Computed values

PBEsol run on t-phase HfO₂ (P42/nmc) with 12.5% Y (cation-site basis) and 3.12% compensating O vacancies (O-site basis), 0% biaxial strain relative to the polar phase's (111) plane, lowest-energy orientation for this phase, one Hf₂₈Y₄O₆₂ SQS cell (remark: not checked against measurements; the tetragonal cell is distorted, and is tetragonal only on average) finished: average high-frequency dielectric constant ε_∞ = 5.02
r2SCAN run on Pca21-phase HfO₂ doped with 6.25% Gd and 3.12% Ti (cation-site basis) and containing 1.56% compensating O vacancies (O-site basis), 0 GPa, Hf₂₉Gd₂TiO₆₃ quasirandom supercell, single configuration (remark: not checked against measurements) finished: average high-frequency dielectric constant ε_∞ = 4.71
LDA run on gadolinium–titanium co-doped tetragonal Hf₀.₅Zr₀.₅O₂ (P42/nmc), on 12.5% and 6.25% of cation sites respectively, with 3.12% of O sites vacant as compensation, 0 GPa, Hf₁₃Zr₁₃Gd₄Ti₂O₆₂ quasirandom supercell, single configuration (remark: not checked against measurements; the tetragonal cell is distorted, and is tetragonal only on average) finished: average high-frequency dielectric constant ε_∞ = 5.30
LDA run on (Gd, Nb) co-doped monoclinic ZrO₂ (P21/c) with 6.25% Gd and 6.25% Nb on the cation sites, 0 GPa, Zr₂₈Gd₂Nb₂O₆₄ quasirandom supercell, single configuration (remark: not checked against measurements) finished: average high-frequency dielectric constant ε_∞ = 5.37